Simulation summary

With LAK on r2SCAN geometries, we obtain for arsenic-doped ZnSe (F-43m) with a dopant concentration of 6.9×10²⁰ atoms/cm³ (3.12% of the selenium replaced) (periodic dopants in charge state q = 0, undoped lattice parameters from r2SCAN, w/o SOC) (remark: not checked against measurements) a Fermi level below the valence band edge (undoped host with as many holes in jellium) of 0.140 eV.

With LAK on r2SCAN geometries, we obtain for Zn-doped InAlP2 (P-4m2, 3.12% of Al sites substituted, 3.4×10²⁰ cm⁻³) (non-SOC calculation, ordered alloy host at its undoped r2SCAN lattice constants, periodic neutral impurity array) (remark: not checked against measurements) a Fermi level below the valence band edge of 0.131 eV and a Fermi level below the conduction band edge of 2.428 eV.

With r2SCAN meta-GGA, we obtain for In-doped Si3Ge (P-4m2, 0.521% of Si sites substituted, 1.9×10²⁰ cm⁻³) (ordered (non-random) alloy, ordered array of neutral dopants, site adjacent to 2 Si and 2 Ge atoms, undoped-host r2SCAN cell, site point group C2v, SOC off) (remark: not checked against measurements; another form is close in energy, and other methods may prefer it; the Fermi level is uncertain) a Fermi level below the valence band edge of 0.093 eV and a Fermi level below the conduction band edge of 0.586 eV.

Calculations on 2H-MoTe2 (P63/mmc) with Ta on 4.17% of the Mo sites (5.4×10²⁰ cm⁻³) (bulk layered crystal, periodic array of neutral dopants, at the undoped r2SCAN+rVV10 lattice, no spin-orbit coupling) with LAK on r2SCAN+rVV10 geometries (remark: not checked against measurements) yield a Fermi level below the valence band edge (undoped host with as many holes in rigid bands) of 0.121 eV and a density of states at the Fermi level (undoped host with as many holes in rigid bands) of 8.2e+21 per eV per cm³.

Calculations on 2H-MoTe2 (P63/mmc) substitutionally doped with tantalum to 2.6×10²⁰ cm⁻³ (2% of the molybdenum sites) (bulk layered material, ordered neutral dopants, lattice constants fixed at pristine r2SCAN+rVV10 values, SOC neglected) with r2SCAN on r2SCAN+rVV10 geometries (remark: not checked against measurements; the sampled k-points may miss some valleys) yield a Fermi level below the valence band edge of 0.082 eV and a Fermi level below the conduction band edge of 0.946 eV.

Calculations on 2H-MoS2 (P63/mmc) substitutionally doped with niobium to 5.8×10²⁰ cm⁻³ (3.12% of the molybdenum sites) (bulk layered material, ordered neutral dopants, lattice constants fixed at pristine r2SCAN+rVV10 values, SOC neglected) with r2SCAN on r2SCAN+rVV10 geometries (remark: not checked against measurements) yield a Fermi level below the valence band edge (undoped host with as many holes in rigid bands) of 0.321 eV and a density of states at the Fermi level (undoped host with as many holes in rigid bands) of 2.9e+21 per eV per cm³.

With TASK on r2SCAN geometries, we obtain for zinc-doped AlP (F-43m) with a dopant concentration of 7.6×10²⁰ atoms/cm³ (3.12% of the aluminum replaced) (periodic dopants in charge state q = 0, undoped lattice parameters from r2SCAN, w/o SOC) (remark: not checked against measurements) a Fermi level below the valence band edge (undoped host with as many holes in rigid bands) of 0.132 eV and a density of states at the Fermi level (undoped host with as many holes in rigid bands) of 8.3e+21 per eV per cm³.

Calculations on Zn-doped GaAlAs2 (P-4m2, 6.25% of Al sites substituted, 6.8×10²⁰ cm⁻³) (non-SOC calculation, ordered alloy host at its undoped r2SCAN lattice constants, periodic neutral impurity array) with HSE06 on r2SCAN geometries (remark: not checked against measurements) yield a Fermi level below the valence band edge (undoped host with as many holes in jellium) of 0.200 eV.

Calculations on Zn-substituted GaSb (F-43m, Ga-site dopant fraction 6.25%, dopant concentration 1.1×10²¹ cm⁻³) (ordered neutral dopants, r2SCAN+rVV10 lattice parameters of the pristine host, spin-orbit coupling neglected) with LAK on r2SCAN geometries (remark: not checked against measurements) yield a Fermi level below the valence band edge (undoped host with as many holes in jellium) of 0.387 eV.

With HSE06 on r2SCAN geometries, we obtain for Si (Fd-3m) doped with 0.781 at.% substitutional In (3.9×10²⁰ cm⁻³) (periodic dopants in charge state q = 0, undoped lattice parameters from r2SCAN, w/o SOC) (remark: not checked against measurements) a Fermi level below the valence band edge of 0.156 eV and a Fermi level below the conduction band edge of 1.151 eV.

Calculations on nitrogen-doped ZnSe (F-43m) with a dopant concentration of 6.9×10²⁰ atoms/cm³ (3.12% of the selenium replaced) (periodic dopants in charge state q = 0, undoped lattice parameters from r2SCAN, w/o SOC) with HSE06 on r2SCAN geometries (remark: not checked against measurements) yield a Fermi level below the valence band edge (undoped host with as many holes in rigid bands) of 0.147 eV and a density of states at the Fermi level (undoped host with as many holes in rigid bands) of 7.1e+21 per eV per cm³.

With TASK on r2SCAN+rVV10 geometries, we obtain for 2H-WS2 (P63/mmc) substitutionally doped with vanadium to 5.7×10²⁰ cm⁻³ (3.12% of the tungsten sites) (bulk layered material, ordered neutral dopants, lattice constants fixed at pristine r2SCAN+rVV10 values, SOC neglected) (remark: not checked against measurements) a Fermi level below the valence band edge (undoped host with as many holes in rigid bands) of 0.371 eV and a density of states at the Fermi level (undoped host with as many holes in rigid bands) of 2.5e+21 per eV per cm³.